We ran r2SCAN meta-GGA on KBaAsO4 (Pnma) and found that its compression modulus is 53 GPa.

We ran r²SCAN+U+rVV10 on CdNi₂O₄ (I4₁/amd) and found that its mass per unit volume is 6.42 g/cm3 and its decomposition energy (negative if stable) is 38 meV/atom.

We ran r2SCAN meta-GGA on the (010) surface of Li4Cu3Ni3Te2O16 (C2) (remark: may be polar) and found that its surface energy per unit area is 1.3 J m-2.

We ran r²SCAN+rVV10 on La₂Te₂S (Cmc2₁) and found that its mass per unit volume is 5.66 g/cm3, its decomposition energy (negative if stable) is 41 meV/atom and its cohesive energy is 5.38 eV per atom.

We ran r2SCAN meta-GGA on Al2SeO6 (Pnnm) and found that its compression modulus is 178 GPa.

We ran r2SCAN meta-GGA on CaNi₅Zn₇(110) (Imm2) (non-spin-polarized) and found that its surface energy per unit area is 1.5 J m-2.

We ran r2SCAN meta-GGA on YCr₂B₆ (Immm) (non-spin-polarized) and found that its heat of formation is -0.5 eV per atom.

When the (10-14) surface of Pt9Ag17As (R3m) is calculated with DFT (PBEsol), the surface energy per unit area is 1.4 J m-2.

When MnCu₄In(101̄3) (P6₃mc) is calculated with r2SCAN meta-GGA, the surface energy per unit area is 1.5 J m-2.

We ran r²SCAN+rVV10 on Ca₃La₃GaSi₂ (P6̄2m) and found that its largest local moment is 0.16 Bohr magnetons, its μ_0M_s is 0.09 T and its absolute DOS spin polarization at EF is 90 %.

We ran r2SCAN meta-GGA on Ni₃Pd₄ (C2/m) and found that its net spin moment is 0.6 μB/atom.

When Ca₂AgAl (Cmcm) is calculated with DFT-LDA, the shear modulus of elasticity is 17 GPa and the modulus of elasticity is 46 GPa.

When CaGa₂Te₄ (Cccm) is calculated with r²SCAN+rVV10, the theoretical band-gap energy is 0.5 eV.

We ran r²SCAN+rVV10 on Ca3Bi2Te6 (R-3m) and found that its E_exf per unit area is 18.2 meV/Å².

When MnPd₅S (P4/mmm) is calculated with r²SCAN+rVV10, the mass per unit volume is 9.81 g/cm3, the decomposition energy (negative if stable) is -2 meV/atom, the cohesive energy is 4.47 eV per atom and the electronic DOS g(EF) is 0.37 per eV per atom.

When Bi₂Te₂O₇ (C2/m) is calculated with HSE06 hybrid DFT, the atomic volume is 18 Å³ per atom.

We ran r2SCAN meta-GGA on Hf2Ti2C3 (C2/m) and found that its compression modulus is 195 GPa.

We ran r²SCAN+rVV10 on Tl₃S₄ (R3̄m) and found that its heat of formation is -0.2 eV per atom.

We ran r²SCAN+D4 on Ge₃As₂Te₆ (R3̄m) and found that its net spin moment is 0.0 μB/atom.

When K₂HgGeS₄ (I4̄2m) is calculated with r²SCAN+rVV10, the heat of formation is -0.9 eV per atom.

We ran a fit to the RPA's screening (on r²SCAN's bands) on Ba3Bi2O8 (R-3m) and found that its screening wave vector is 1.30 Å⁻¹.

We ran r2SCAN meta-GGA on Fe₅CoGa₂ (P4̄m2) (elements: metals) and found that its lowest antisite pair formation energy is -0.11 eV.

We ran r²SCAN+rVV10 on Ba₂HfS₄ (I4/mmm) and found that its heat of formation is -2.3 eV per atom.

When BaBiO(BO₃) (Pnma) is calculated with r2SCAN meta-GGA, the theoretical band-gap energy is 4.2 eV.